Calculated properties

According to r²SCAN, the recoil ejection of Zn from the surface of reconstructed a-InGaZnO4 surface with OH, further modified with 3.4 HF per nm² (0 K, 1.16 nm² cell, Zn kicked outward along the normal, 3 Zn-O and 1 Zn-F bonds to the surface, 1.29 Å below the topmost atom) (remark: a learned potential made the glass) has a mean Zn–O anchoring bond length, pre-kick of 1.95 Å, an initial length of the Zn–F bond to the surface of 1.94 Å, a Bader partial charge on the recoil zinc atom before it is kicked of 1.34 e, an average Bader charge on the bonded F neighbours prior to recoil of -0.77 e and an average Bader charge on the bonded O neighbours prior to recoil of -1.30 e.